Simulation summary

At the r2SCAN level, a (010) slab of PdAu2Sn4 in #12 (4.2 Å thick layer) shows a nearest-neighbor distance averaged over all atoms of 2.687 Å, a geometric slab thickness excluding atomic radii of 3.132 Å and a shortest interatomic contact of 2.666 Å.

According to vdW-DF2, iridium substituting for tungsten (Ir_W) (8-fold site) in W2As3 in #12 (1 in every 12 substituted) (remark: doubtful: it includes the strain energy of another functional's geometry) has a substitution energy of -0.10 eV.

At the PBEsol level, Hf substituting for Sc in ScZnGaAl in Pmmm (1 in 8) shows an average DOS within approximately ±0.4 eV of the Fermi level of 0.307 states/eV per atom.

According to r2SCAN+D3(BJ)-ATM, a (100) slab of Rb2VCl3F in #71 (4.2 Å thick layer) (remark: not the ground state) has an IP of 3.32 eV.

At the BEEF-vdW level, Ge substituting for V in scheelite-type LuVO4 in I41/a (1 in 4) shows a net spin magnetic moment per cell of 0.999 μB and a largest local magnetic moment (spin contribution) of 0.115 μB.

At the WC level, an isolated sheet of InSbO3 shows an electron affinity (EA) of 2.38 eV.

At the r2SCAN+SOC level, Ga substituting for Zn in Nb3Zn in Pm-3n (1 in 8) shows a substitution energy of -0.89 eV.

At the LDA level, TiV5Sn2 in #115 shows an average DOS within approximately ±0.4 eV of the Fermi level of 1.454 states/eV per atom.

According to PBEsol, the (101) surface of Y4ScAg5 in P4/mmm (10.3 Å film) has a γ_surf of 1.43 J m⁻².

According to rMS-RPBEl, the (010) surface of Ti2TaMo6 in C2/m (19.8 Å film) has an E_vac − EF of 4.55 eV.

At the r2SCAN level, the (110) surface of MnFe3CoNi in P4mm (5.2 Å film) shows an average DOS within approximately ±0.2 eV of the Fermi level of 0.699 states/eV per atom, an electron spin polarization in an energy window around EF of -63.16 % and a largest local magnetic moment (spin contribution) of 3.841 μB.

At the HSE06 level, a (010) slab of K2AgAuS2 in #12 (9.5 Å thick layer) shows a calculated Eg of 2.97 eV.

According to r2SCAN, oxygen substituting for nitrogen (O_N) (site 1 of 2) in Ga5AlN2P4 in #8 (1 in every 6 substituted) has a lattice constant a of 13.52 Å, a cell length b of 3.699 Å, a c-axis length of 8.585 Å, a ⟨dNN⟩ (dopant site, 4-fold coordination) of 2.231 Å and a ΔV_atom/V_atom of 1.395 %.

At the r2SCAN+D3(BJ) level, La3Ti4O12 in #38 shows an average DOS within approximately ±0.4 eV of the Fermi level of 0.247 states/eV per atom.

According to r2SCAN, Ti3Ta2NbRu6 in P4mm has a lattice constant a of 4.392 Å and a c-axis length of 9.372 Å.

At the PBEsol+DMFT level, a (10-10) slab of Mg2Co3Ga in #194 (8.4 Å thick layer) shows a calculated Eg of 0.00 eV.